1. amorphous SiO₂ with 4.1 F/nm², etch step (*O)2SiF2 + F(g) → (*O)SiF3 + *O• (F• breaking the Si-O back bond, from the Si side; once the site has reacted with 1 HF), at a site where one Si atom starts bonded to F at 1.56, F at 1.57, O at 1.60, O at 1.60 Å, 1.45 nm² cell: rev-vdW-DF2//r²SCAN+rVV10 (remark: not checked against measurements; one patch of a glass that a learned potential made; one site of one small amorphous model; the surface is metastable, as it has a lower form) pre-reaction adsorption energy, negative for a bound state -0.58 eV, reaction energy relative to the separated reactants -1.17 eV